Calculations on gaseous HfCl2⁺ (doublet, cation of: hafnium dichloride) with ωB97X-D3(BJ) yield a harmonic wavenumber (mode 1 of 3 in ascending order) of 100 cm-1, a harmonic wavenumber (mode 2 of 3 in ascending order) of 453 cm-1 and a harmonic wavenumber (mode 3 of 3 in ascending order) of 455 cm-1.
Calculations on the band of the antisymmetric deformation of CH3 bonded to N (the lower in wavenumber of 2 such; 2 modes per cell) at the reacting site after the step Hf(NMe2)4 → Hf(NMe2)3* + NMe2* on clean Ru(0001) (1.0 nm² cell) with rev-vdW-DF2 (remark: such values missed their lab check in r2SCAN+rVV10; the product may have lower forms) yield a harmonic wavenumber (intensity-weighted mean) of 1347 cm-1.
Calculations on the band of the bend of OH bonded to Si (mixed with the rock of CH3 bonded to N; 2 modes per cell) at the reacting site after the step O-H* + O-Hf(C5H5)(NMe2)2* → (O)2Hf(C5H5)(NMe2)* + HNMe2 (earlier: HfCp(NMe2)3 binds at O-H and loses NMe2 as HNMe2) on amorphous SiO2 with 4.1 OH/nm² (1.5 nm² cell) with PBEsol (remark: such values missed their lab check in r2SCAN+rVV10; one small patch, and a learned potential made the glass; the product may have lower forms) yield a harmonic wavenumber (intensity-weighted mean) of 1135 cm-1.
Calculations on N on O's site next to Si on In's site in bixbyite In2O3 in Ia-3 (charge +3, C1 symmetry, local vibrational mode: the 5th highest of 6, mostly of atoms other than the defect's N and Si, in a phonon gap) with r2SCAN (remark: its lab check passed, but had no case like this) yield a harmonic wavenumber of 277 cm-1 and a harmonic wavenumber (³⁰Si in place of ²⁸Si at the defect's Si) of 276 cm-1.
Calculations on the band of the Al-Cl stretch of Cl bonded to Al (one mode per cell) at the reacting site after the step MoOCl4 → MoOCl3* + Cl* on bare Al(111) (1.1 nm² cell) with PBEsol (remark: such values missed their lab check in r2SCAN+rVV10; the product may have lower forms) yield a harmonic wavenumber of 408 cm-1.
With PBEsol at r²SCAN's lattice, we obtain for a Pt–B defect pair (PtSi–BSi) in diamond cubic silicon in Fd-3m, #227 (charge +1, C3v symmetry, local vibrational mode: the only one, 2-fold degenerate) a harmonic wavenumber (64-site cell, one k-point) of 605 cm-1.
With HSE06 at r²SCAN's lattice, we obtain for a N–F defect pair (NO–FO) in IGZO (InGaZnO4) in P2/m, #10 (Ga and Zn ordered in rows, charge 0, C1 symmetry, local vibrational mode: the only one) (remark: its lab check passed, but had no case like this) a harmonic wavenumber of 757 cm-1.
Calculations on N replacing O (NO) in wurtzite zinc oxide (charge -1, C3v symmetry, local vibrational mode: the 3rd highest of 3, mostly of atoms other than the defect's N, in a phonon gap) with PBEsol at r²SCAN's lattice (remark: its lab check passed, but had no case like this) yield a harmonic wavenumber of 272 cm-1.
With RPBE at r²SCAN's lattice, we obtain for an O–Si defect pair (O_i–Si_Hf) in monoclinic hafnium oxide in P21/c, #14 (charge -2, at a 3-fold site of O, C1 symmetry, local vibrational mode: the 3rd highest of 3) (remark: its lab check passed, but had no case like this; may lie within the host's longitudinal optical band) a harmonic wavenumber of 826 cm-1.
With PBEsol, we obtain for the band of the Si-H stretch of SiH3 bonded to Si (2 modes per cell) at the reacting site after the step Si2H6(g) → Si2H5* + H* (at two bonded surface atoms (bare Ge and bare Ge)) on otherwise H-covered Ge(110) (1.4 nm² cell) (remark: the product may have lower forms) a harmonic wavenumber (intensity-weighted mean) of 2126 cm-1.
With r²SCAN+rVV10, we obtain for the band of the bend of OH bonded to two Al (mixed with the Al-O stretch of OH bonded to two Al; the 5th highest in wavenumber of 5 such; 2 modes per cell) at the reacting site after the step O-H* + MoCl5 → O-MoCl4* + HCl on α-Al2O3(0001) (hydroxylated, bridging OH: 15.3 nm⁻²) (1.4 nm² cell) (remark: such values missed their lab check in r2SCAN+rVV10; the product may have lower forms; less sure, as it couples to atoms that were held) a harmonic wavenumber (intensity-weighted mean) of 712 cm-1.
With RPBE at r²SCAN's lattice, we obtain for a H–Zn defect pair (H_i–Zn_Ga) in cubic gallium phosphide (charge 0, C3v symmetry, local vibrational mode: the highest of 4, mainly a stretch of P-H) a harmonic wavenumber (64-site cell, one k-point) of 2420 cm-1.